Simulation summary

Compound  Symmetry  System  Theory  Remark  Result
HfZr2NbO8  Pmm2  +2.4% biaxial strain in the (001) plane  PBE  -  energy relative to the unstrained cell 20.87 meV/atom; mean in-plane stress, positive in tension 12.27 GPa
SnGeSi8  R3m  (0001) in-plane biaxial strain of -0.75%  PBE  -  energy relative to the unstrained cell 1.314 meV/atom; mean in-plane stress, positive in tension -1.218 GPa
AlBiSc2O6  R3  +2% [0001] uniaxial strain  SevenNet-0 (machine-learned potential)  -  energy relative to the unstrained cell 2.192 meV/atom; uniaxial stress, positive in tension 2.886 GPa
NbTaN2  Pm  +2% [100] uniaxial strain, lateral dimensions fixed  PET-OMat-S (machine-learned potential)  -  energy relative to the unstrained cell 6.985 meV/atom; uniaxial stress, positive in tension 9.327 GPa
tin(II) fluoride  P4_12_12  +2% equibiaxial strain in (110), other strain components zero  PBEsol0  doubtful: it includes the strain energy of another functional's geometry  energy relative to the unstrained cell 5.310 meV/atom
BaAlSiH  P3m1  +1% biaxial strain in the (10-10) plane  PBE  -  energy relative to the unstrained cell 1.116 meV/atom; mean in-plane stress, positive in tension 0.964 GPa
C  Fd-3m  +1% biaxial strain in the (110) plane  PBE  -  energy relative to the unstrained cell 3.865 meV/atom; mean in-plane stress, positive in tension 11.66 GPa
InCuAsCl  I2_12_12_1  (100) in-plane biaxial strain of +1%  PET-OMat-S (machine-learned potential)  -  energy relative to the unstrained cell 0.577 meV/atom; mean in-plane stress, positive in tension 0.359 GPa
VLiK2S4  Fddd  (001) in-plane biaxial strain of -2%  PET-MAD-S 1.6 (machine-learned potential)  -  energy relative to the unstrained cell 2.644 meV/atom; mean in-plane stress, positive in tension -0.856 GPa
AlNi4Y  P-6m2  (10-10) in-plane biaxial strain of -1%  SevenNet-0 (machine-learned potential)  -  energy relative to the unstrained cell 2.046 meV/atom; mean in-plane stress, positive in tension -2.337 GPa
Ti2Ta2NbCo5  P4/mmm  +3% biaxial strain in the (110) plane, other dimensions held  PET-OMAD-S (machine-learned potential)  -  energy relative to the unstrained cell 30.62 meV/atom; mean in-plane stress, positive in tension 11.63 GPa
Al7Te10  R32  (10-10) in-plane biaxial strain of -1%  PET-OMat-S (machine-learned potential)  -  energy relative to the unstrained cell 0.877 meV/atom; mean in-plane stress, positive in tension -0.408 GPa
HgMgS2  R3m  (0001) in-plane biaxial strain of +3%  PET-MAD-S 1.6 (machine-learned potential)  -  energy relative to the unstrained cell 12.50 meV/atom; mean in-plane stress, positive in tension 2.781 GPa
alpha-Ti3C2Si  -  +1.6% equibiaxial strain in (0001), other strain components zero  CHGNet 0.3.0 (machine-learned potential)  -  energy relative to the unstrained cell 7.275 meV/atom; mean in-plane stress, positive in tension 5.815 GPa
hexagonal-diamond germanium  P6_3/mmc  +2.4% [11-20] uniaxial strain, lateral dimensions fixed  PET-OMat-S (machine-learned potential)  -  energy relative to the unstrained cell 4.400 meV/atom; uniaxial stress, positive in tension 2.471 GPa
Ga4TeSeS2  P3m1  -3% equibiaxial strain in (0001), other strain components zero  PBE+D3(BJ)  -  energy relative to the unstrained cell 18.00 meV/atom; mean in-plane stress, positive in tension -4.062 GPa
4H-silicon carbide  -  (0001) in-plane biaxial strain of -1.2%  PET-OMat-S (machine-learned potential)  -  energy relative to the unstrained cell 5.641 meV/atom; mean in-plane stress, positive in tension -7.347 GPa
MgAl2O4  Imma  +1.2% biaxial strain in the (010) plane  PBE  -  energy relative to the unstrained cell 3.531 meV/atom; mean in-plane stress, positive in tension 4.835 GPa
LiPbAlBi2  Pmmm  +3.6% biaxial strain in the (001) plane  LDA  -  energy relative to the unstrained cell 5.826 meV/atom; mean in-plane stress, positive in tension 0.619 GPa
Al2AsP  R3m  +0.5% biaxial strain in the (11-20) plane  PBEsol  -  energy relative to the unstrained cell 0.509 meV/atom; mean in-plane stress, positive in tension 0.798 GPa
SnGeO4  P2_1/c  (001) in-plane biaxial strain of +0.5%  rigid-ion Morse (force field)  -  energy relative to the unstrained cell 0.763 meV/atom; mean in-plane stress, positive in tension 2.283 GPa
GaInPAs  Pmn2_1  +2% equibiaxial strain in (001), other strain components zero  PET-MAD-S 1.6+D3(BJ) (machine-learned potential)  -  energy relative to the unstrained cell 8.368 meV/atom; mean in-plane stress, positive in tension 2.696 GPa
indium bismuthide  Immm  +1% [100] uniaxial strain  PBEsol  doubtful  energy relative to the unstrained cell 0.887 meV/atom
CuAu-ordered copper indium sulfide  -  +2% [100] uniaxial strain, lateral dimensions fixed  PET-OMAD-S (machine-learned potential)  -  energy relative to the unstrained cell 3.032 meV/atom; uniaxial stress, positive in tension 2.308 GPa